Calculated properties

Formula, Case, Theory, Remark, Result
unsupported (010) nanosheet comprising 5 cationic layers of orthorhombic Pbcn-HfO2, "pristine surface, indexed using lattice parameters 4.9, 5.7 and 5.2 Å", r2SCAN+rVV10, this method missed its lab check, "(d_1,2 − d_bulk)/d_bulk for cation planes numbered from the surface (mean over both sides of the slab) -2.1 %; (d_2,3 − d_bulk)/d_bulk for cation planes numbered from the surface (mean over both sides of the slab) -0.6 %"
"substrate-free ZrO2 film with a thickness of 5 cation layers, cut parallel to the (111) plane of the polar Pca21 crystal", "polar along c, each face carrying 5 H2O per 46 Å² surface cell", r2SCAN+rVV10, not checked against measurements, expansion (+) or contraction (−) of the 1–2 cation layer spacing relative to bulk (numbering starts at the face the polarization points toward) 1.0 %; expansion (+) or contraction (−) of the 2–3 cation layer spacing relative to bulk (numbering starts at the face the polarization points toward) 0.8 %; expansion (+) or contraction (−) of the 3–4 cation layer spacing relative to bulk (numbering starts at the face the polarization points toward) 0.7 %; expansion (+) or contraction (−) of the 4–5 cation layer spacing relative to bulk (numbering starts at the face the polarization points toward) 0.3 %
a free-standing (001) film of 6 cation layers cut from polar orthorhombic (Pca21) Hf0.5Zr0.5O2, "polar axis c, Hf and Zr in alternate planes, at -3% biaxial strain, bare, faces named by its polarization as cut", r2SCAN+rVV10, "this method missed its lab check; the film left that phase as it relaxed, and what it became depends on the search", expansion (+) or contraction (−) of the 1–2 cation layer spacing relative to bulk (numbering starts at the face the polarization points toward) 3.1 %; expansion (+) or contraction (−) of the 2–3 cation layer spacing relative to bulk (numbering starts at the face the polarization points toward) 2.0 %; expansion (+) or contraction (−) of the 3–4 cation layer spacing relative to bulk (numbering starts at the face the polarization points toward) 1.6 %; expansion (+) or contraction (−) of the 4–5 cation layer spacing relative to bulk (numbering starts at the face the polarization points toward) 2.0 %; expansion (+) or contraction (−) of the 5–6 cation layer spacing relative to bulk (numbering starts at the face the polarization points toward) 3.1 %